Calculations on the reaction O-Sn(OMe)3* + H2O → O-Sn(OH)(OMe)2* + MeOH (co-reactant's ligand exchange; following O-H* + Sn(OMe)4 → O-Sn(OMe)3* + MeOH; the grafted Sn is bonded to one O and one OH of the surface) on α-cristobalite SiO2(101) with 4.9 single silanols per nm² (1.63 nm² cell) with RPBE//r2SCAN+rVV10 (remark: r2SCAN+rVV10 missed its lab check on barriers) yield an energy barrier relative to the adsorbed reactants of 0.42 eV, a transition-state energy relative to the separated reactants of 0.09 eV, a reverse barrier height measured from the adsorbed product state of 0.29 eV and an overall barrier height including desorption, max(Ej − Ei) over all states i and later states j of 0.42 eV.